Task: estimate the HSE (33% exact exchange) defect energies in mass action result for GaAs with 40% GaP, doped with 10^16.87 cm⁻³ Be, grown at 770 °C with anion share 0.5.
Answer: log10 of the hole concentration in cm⁻³ 16.85

Task: estimate the VASP (PBEsol) result for WS2, doped with 10^18 cm⁻³ As, grown at 900 °C with anion share 0.1.
Answer: log10 of the hole concentration in cm⁻³ 17.55 and chemical potential excess over saturation -0.549 eV

Q: What does our DFT code (r2SCAN) give for Na-doped SnS (10^18.56 cm⁻³) grown at 300 °C with an anion share of 1?
A: The log10 of the hole concentration in cm⁻³ is 19.46 and the chemical potential excess over saturation is -0.287 eV.

Q: What does VASP (PBEsol) give for SnSe, doped with 10^20.2 cm⁻³ Tl, grown at 500 °C with anion share 1 and 10^0 bar of hydrogen?
A: The log10 of the hole concentration in cm⁻³ is 20.29, the thermal ionisation energy of the acceptor is 0.00121 eV, the log10 of the compensating charge density in cm⁻³ is 14.63 and the chemical potential excess over saturation is -0.353 eV.

Q: What does VASP (PBEsol with hybrid band edges) give for GaAs incorporating 50% GaP and 10^17.45 zinc atoms per cm³, grown at 800 °C with anion share 0.45 under a hydrogen pressure of 10^−1 bar and subsequently heat-treated at 550 °C?
A: The log10 of the hole concentration in cm⁻³ is 17.40, the log10 of the solid solubility limit in atoms/cm³ is 19.59 and the chemical potential excess over saturation is -0.875 eV.

Task: estimate the VASP (PBEsol) result for As-doped ZnTe (10^19.86 cm⁻³) grown at 1000 °C with an anion share of 0.32.
Answer: log10 of the hole concentration in cm⁻³ 19.86, log10 of the compensating charge density in cm⁻³ 15.15, log10 of the solid solubility limit in atoms/cm³ 20.42 and chemical potential excess over saturation -0.326 eV

Task: estimate the VASP (PBEsol) result for CdTe, doped with 10^18 cm⁻³ Na, grown at 600 °C with anion share 1.
Answer: log10 of the hole concentration in cm⁻³ 17.86

Q: What does VASP (PBEsol with hybrid band edges) give for Nb-doped MoSe2 (10^19.8 cm⁻³) grown at 1100 °C with an anion share of 0.65?
A: The log10 of the hole concentration in cm⁻³ is 18.83, the thermal ionisation energy of the acceptor is 0.147 eV, the log10 of the solid solubility limit in atoms/cm³ is 20.77 and the chemical potential excess over saturation is -0.672 eV.

Q: What does HSE06 defect energies in mass action give for 4H-SiC, doped with 10^20.3 cm⁻³ Al, grown at 2100 °C with anion share 1?
A: The log10 of the hole concentration in cm⁻³ is 19.37 and the chemical potential excess over saturation is 0.0955 eV.

Q: What does VASP (PBEsol) give for GaAs, doped with 10^17.3 cm⁻³ Mg, grown at 1000 °C with anion share 0.37 and 10^−4 bar of hydrogen, annealed at 600 °C?
A: The log10 of the hole concentration in cm⁻³ is 17.38, the log10 of the compensating charge density in cm⁻³ is 14.24 and the chemical potential excess over saturation is -0.912 eV.

Task: estimate the VASP (PBEsol) result for CuInSe2 with Zn impurities at 10^20.3 cm⁻³, obtained under growth conditions of T = 950 °C, anion share 0.8 and Cu share 0.8.
Answer: log10 of the hole concentration in cm⁻³ 20.81, thermal ionisation energy of the acceptor 0.0386 eV and chemical potential excess over saturation -0.302 eV

Q: What does HSE (33% exact exchange) defect energies in mass action give for GaSb grown in a hydrogen ambient (10^−1 bar, 400 °C, anion share 0.6) with Zn at a doping level of 10^18.83 cm⁻³ and given a post-growth anneal at 400 °C?
A: The log10 of the hole concentration in cm⁻³ is 18.83 and the chemical potential excess over saturation is -0.522 eV.

Q: What does HSE (33% exact exchange) defect energies in mass action give for GaAs co-doped with 10^19 cm⁻³ Be and 10^20.7 cm⁻³ Sb and grown at 1000 °C with an anion share of 0.58?
A: The log10 of the hole concentration in cm⁻³ is 19.00, the log10 of the compensating charge density in cm⁻³ is 16.46, the log10 of the solid solubility limit in atoms/cm³ is 20.36 and the chemical potential excess over saturation is -0.248 eV.

Q: What does HSE06 defect energies in mass action give for MoS2, doped with 10^18 cm⁻³ P, grown at 635 °C with anion share 0.65?
A: The log10 of the hole concentration in cm⁻³ is 16.81, the log10 of the solid solubility limit in atoms/cm³ is 17.07 and the chemical potential excess over saturation is 0.299 eV.

Q: What does HSE06 defect energies in mass-action equilibrium give for Cd-doped GaSe (10^17.7 cm⁻³) grown at 900 °C with an anion share of 1?
A: The log10 of the hole concentration in cm⁻³ is 16.21 and the log10 of the compensating charge density in cm⁻³ is 15.26.

Q: What does VASP (PBEsol with hybrid band edges) give for AlSb–AlAs alloy (33% AlAs) doped with Zn to 10^18.2 cm⁻³ and grown at 750 °C at anion share 0.5?
A: The log10 of the hole concentration in cm⁻³ is 17.99, the thermal ionisation energy of the acceptor is 0.0537 eV and the chemical potential excess over saturation is -0.449 eV.

Task: estimate the VASP (PBEsol with hybrid band edges) result for ZnSe–ZnTe alloy (50% ZnTe) doped with P to 10^18 cm⁻³ and grown at 600 °C at anion share 0.5.
Answer: log10 of the hole concentration in cm⁻³ 17.30, log10 of the compensating charge density in cm⁻³ 16.58, log10 of the solid solubility limit in atoms/cm³ 16.76 and chemical potential excess over saturation 0.410 eV

Task: estimate the VASP (PBEsol with hybrid band edges) result for Na-doped SnSe (10^20.15 cm⁻³) grown at 330 °C with an anion share of 1.
Answer: log10 of the hole concentration in cm⁻³ 20.15, log10 of the compensating charge density in cm⁻³ 16.71, log10 of the solid solubility limit in atoms/cm³ 19.54 and chemical potential excess over saturation 0.188 eV

Q: What does VASP (PBEsol) give for GaSb with 20% GaAs, doped with 10^15.3 cm⁻³ Ge, grown at 550 °C with anion share 0.42?
A: The log10 of the hole concentration in cm⁻³ is 18.58, the thermal ionisation energy of the acceptor is 0.0139 eV, the log10 of the compensating charge density in cm⁻³ is 12.42 and the chemical potential excess over saturation is -1.13 eV.

Q: What does VASP (PBEsol with hybrid band edges) give for Zn-doped GaP (10^17.24 cm⁻³) grown at 650 °C with an anion share of 0.5?
A: The log10 of the hole concentration in cm⁻³ is 17.20, the log10 of the compensating charge density in cm⁻³ is 13.5 and the chemical potential excess over saturation is -0.537 eV.

Task: estimate the VASP (PBEsol with hybrid band edges) result for GaAs grown in a hydrogen ambient (10^−1.5 bar, 1000 °C, anion share 0) with Be at a doping level of 10^17.4 cm⁻³ and given a post-growth anneal at 375 °C.
Answer: log10 of the hole concentration in cm⁻³ 17.42, log10 of the compensating charge density in cm⁻³ 14.27, log10 of the solid solubility limit in atoms/cm³ 19.70 and chemical potential excess over saturation -1.04 eV

Q: What does VASP (PBEsol) give for P-doped ZnTe (10^18.82 cm⁻³) grown at 1000 °C with an anion share of 1?
A: The log10 of the hole concentration in cm⁻³ is 19.54, the thermal ionisation energy of the acceptor is 0.0447 eV, the log10 of the compensating charge density in cm⁻³ is 15.13 and the chemical potential excess over saturation is -0.241 eV.

Q: What does our DFT code (r2SCAN) give for CdTe co-doped with 10^19.5 cm⁻³ Cu and 10^19 cm⁻³ S and grown at 800 °C with an anion share of 1?
A: The log10 of the hole concentration in cm⁻³ is 18.85, the log10 of the compensating charge density in cm⁻³ is 15.52 and the chemical potential excess over saturation is -0.420 eV.

Q: What does VASP (PBEsol with hybrid band edges) give for GaAs, doped with 10^18.8 cm⁻³ Zn, grown at 475 °C with anion share 0.7 and 10^−1 bar of hydrogen, annealed at 475 °C?
A: The log10 of the hole concentration in cm⁻³ is 18.80, the thermal ionisation energy of the acceptor is 0.0223 eV and the chemical potential excess over saturation is -0.180 eV.

Task: estimate the VASP (PBEsol) result for 4H-SiC, doped with 10^16.7 cm⁻³ Al and 10^20 cm⁻³ Sn, grown at 1900 °C with anion share 1 and 10^−1 bar of hydrogen (remark: hydrogen from H2 or its compound with the anion, whichever gives it the lower chemical potential).
Answer: log10 of the hole concentration in cm⁻³ 16.51, log10 of the compensating charge density in cm⁻³ 13.93 and chemical potential excess over saturation 1.26 eV

Q: What does VASP (PBEsol with hybrid band edges) give for Si, doped with 10^16 cm⁻³ Al and 10^18.1 cm⁻³ C, grown at 850 °C with 10^−3.5 bar of hydrogen?
A: The log10 of the hole concentration in cm⁻³ is 16.00, the thermal ionisation energy of the acceptor is 0.0327 eV, the log10 of the solid solubility limit in atoms/cm³ is 18.76 and the chemical potential excess over saturation is 0.935 eV.

Task: estimate the VASP (PBEsol with hybrid band edges) result for InAs incorporating 47% GaAs and 10^18.5 zinc atoms per cm³, grown at 600 °C with anion share 0.6 under a hydrogen pressure of 10^−1 bar and subsequently heat-treated at 400 °C.
Answer: log10 of the hole concentration in cm⁻³ 18.50, log10 of the compensating charge density in cm⁻³ 15.01 and chemical potential excess over saturation -0.372 eV

Q: What does our DFT code (r2SCAN) give for nitrogen-doped ZnSe with a dopant concentration of 10^17.25 cm⁻³, grown at 600 °C with anion share 0 and a hydrogen partial pressure of 10^0 bar?
A: The log10 of the hole concentration in cm⁻³ is 16.30, the log10 of the solid solubility limit in atoms/cm³ is 19.48 and the chemical potential excess over saturation is -0.394 eV.

Q: What does VASP (PBEsol with hybrid band edges) give for gallium-doped silicon with a dopant concentration of 10^20.15 cm⁻³, grown at 520 °C under a hydrogen partial pressure of 10^−1 bar and subsequently annealed at 300 °C?
A: The log10 of the hole concentration in cm⁻³ is 20.09, the thermal ionisation energy of the acceptor is 0.0431 eV, the log10 of the compensating charge density in cm⁻³ is 18.76 and the chemical potential excess over saturation is 0.638 eV.

Q: What does VASP (PBEsol with hybrid band edges) give for GaSb with 15% GaAs, doped with 10^20.28 cm⁻³ Zn, grown at 700 °C with anion share 0.85 and 10^−0.5 bar of hydrogen, annealed at 550 °C?
A: The log10 of the hole concentration in cm⁻³ is 20.28, the log10 of the compensating charge density in cm⁻³ is 18.22, the log10 of the solid solubility limit in atoms/cm³ is 20.41 and the chemical potential excess over saturation is -0.0801 eV.

Task: estimate the DFT code (r2SCAN) result for ZnSe–ZnTe alloy (50% ZnTe) doped with As to 10^16.15 cm⁻³ and grown at 550 °C at anion share 0.5.
Answer: log10 of the hole concentration in cm⁻³ 16.03 and chemical potential excess over saturation -0.589 eV

Q: What does VASP (PBEsol) give for C-doped GaAs–20% GaP (doping level 10^19.2 cm⁻³) annealed at 375 °C after growth at 1000 °C in 10^−1.5 bar of hydrogen at anion share 0.8?
A: The log10 of the hole concentration in cm⁻³ is 19.18, the thermal ionisation energy of the acceptor is 0.0240 eV and the chemical potential excess over saturation is 1.43 eV.